Simulation summary

At the AM05 level, the (112̄0) face of Pd-Ni-Au compound Pd₂NiAu in R3̄m, no. 166 (d_slab = 5.5 Å) shows a density of states within about 0.2 eV of the Fermi level of 1.581 states/eV per atom, a spin polarisation near the Fermi level of -74.27 % and a largest spin moment on one atom of 1.000 μB.
At the DFT-HSE06 level, the (100) face of V-Ni-Ga compound VNi₂Ga in I4/mmm, no. 139 (d_slab = 7.8 Å) shows a density of states within about 0.2 eV of the Fermi level of 0.541 states/eV per atom.
According to r²SCAN+D3(BJ), a sheet of Hf3TaSe8 in P2/m (2 layers) has a density of states within about 0.2 eV of the Fermi level of 0.291 states/eV per atom.
According to r²SCAN-L, ordered InP₀.₆As₀.₄ in R3̄m, no. 166 has a density of states within about 0.2 eV of the Fermi level of 0.481 states/eV per atom.
At the DFT-PBEsol level, a Ti₂Mo₂CN(010) slab in Imm2, no. 44 (d_slab = 4.2 Å) shows a density of states within about 0.2 eV of the Fermi level of 0.800 states/eV per atom.
At the DFT-PBEsol level, the (100) face of Fe-Pd-Ni compound Fe₂PdNi₂ in P4/mbm, no. 127 (d_slab = 13.5 Å) shows a density of states within about 0.2 eV of the Fermi level of 0.838 states/eV per atom, a spin polarisation near the Fermi level of -62.56 % and a largest spin moment on one atom of 2.980 μB.
At the HISS level, a (100)-cut slab of La-Ag-Zn compound LaAg₂Zn₂ (ca. 8 Å thick, in the ordered crystal's own setting, outermost Ag sites occupied by Hg) (remark: doubtful) shows a density of states within about 0.2 eV of the Fermi level of 0.474 states/eV per atom.
At the BEEF-vdW level, the Ca-Mg-Zn compound CaMg₃Zn in P2₁/m, no. 11 shows a density of states within about 0.2 eV of the Fermi level of 0.515 states/eV per atom.
At the DFT-PBEsol level, the (0001) face of Mg-Y-Zn compound Mg₃YZn₃ in P6₃/m, no. 176 (d_slab = 4.5 Å) (remark: doubtful) shows a density of states within about 0.2 eV of the Fermi level of 0.573 states/eV per atom.
According to DFT-r2SCAN, the (11-20) surface of BaRh2Zn in R3m (4.4 Å film) has a density of states within about 0.2 eV of the Fermi level of 0.786 states/eV per atom.
According to DFT-r2SCAN, the (100) surface of Mo2N in Pmmn (5.7 Å film) has a density of states within about 0.2 eV of the Fermi level of 0.510 states/eV per atom.
According to DFT-r2SCAN, an Y₅GeTe₄(001) slab in I4/m, no. 87 (d_slab = 12.0 Å) has a density of states within about 0.2 eV of the Fermi level of 0.494 states/eV per atom.